When a neutral Pt interstitial in Sr2RhPt3Si4 (P-4m2) (30-atom cell) is calculated with DFT (PBEsol), the D(E) averaged from about 0.4 eV below to about 0.4 eV above E_F is 0.449 states/eV per atom.
We ran DFT (PBEsol) on the Cd(Ag) defect (site 1 of 2) in HgAg2GeTe4 (I-4) (1 in 8) and found that its substitution energy is -0.30 eV.
When Sc8C3O (R-3m) is calculated with HSE06 hybrid DFT, the D(E) averaged from about 0.4 eV below to about 0.4 eV above E_F is 0.425 states/eV per atom.
When VTaGe (Pnma) is calculated with HSE06 hybrid DFT, the bulk modulus B_0 is 213 GPa.
We ran HSE06 hybrid DFT on orthorhombic InAgSe2 and found that its calculated density is 5.582 g/cm³, its mean nearest-neighbour distance is 2.614 Å, its unit cell dimension a is 7.391 Å, its b is 8.688 Å, its lattice parameter c is 7.054 Å and its mean interatomic distance between selenium and its 4 nearest neighbouring atoms is 2.640 Å. In the lab, InAgSe2 (chalcopyrite, I-42d) shows a density of 5.82 g/cm³ (298 K).
When Al4Ag3CuO8 (R-3m) is calculated with HSE06 hybrid DFT, the volume per atom is 10.8 Å^3/atom.
We ran r2SCAN+rVV10 on the Mg(Ga) defect (next to 1 P and 3 Sb) in Ga3InP3Sb (P3m1) (1 in 12) (remark: doubtful: the moment doesn't fit the electron count, so bands are partly filled on this k-mesh) and found that its calculated highest occupied to lowest unoccupied eigenvalue gap is 0.000 eV.
When Hf2RuSi2 (C2/m) is calculated with PET-OMAD-S (machine-learned potential), the bulk modulus B_0 is 166 GPa.
We ran r2SCAN meta-GGA on the (110) facet of NbTa2TiC4 (P4mm) (11.0 Å film) and found that its D(E) averaged from about 0.2 eV below to about 0.2 eV above E_F is 0.351 states/eV per atom.
We ran MACE-MPA-0 (machine-learned potential) on Al2ZnMgIr4 (I4/mmm) and found that its E_form is -0.62 eV/atom.
We ran HSE06 hybrid DFT on the (101) facet of AlCr4Nb5 (P4/mmm) (12.2 Å film) and found that its work function φ is 3.99 eV.
When the W(Ti) defect (6-fold site) in NiTi2 (Fd-3m) (1 in 16) is calculated with r2SCAN meta-GGA, the D(E) averaged from about 0.4 eV below to about 0.4 eV above E_F is 1.278 states/eV per atom.
We ran SOGGA on Al3Cu4Ir3 (P2/m) and found that its D(E) averaged from about 0.2 eV below to about 0.2 eV above E_F is 0.483 states/eV per atom.
We ran r2SCAN+rVV10 on S substituting for O (site 3 of 3) in Lu2Si2O7 (C2/m) (1 in 28) and found that its substitution energy is 4.10 eV.
We ran HSE06 hybrid DFT on the (101) facet of AlAu (P4/nmm) (8.8 Å film) and found that its D(E) averaged from about 0.2 eV below to about 0.2 eV above E_F is 0.333 states/eV per atom.
When a neutral Ga vacancy in In5GaP5As (P3m1) (48-atom cell, from the pure elements) is calculated with MACE-MPA-0 (machine-learned potential), the energy of formation is 2.77 eV.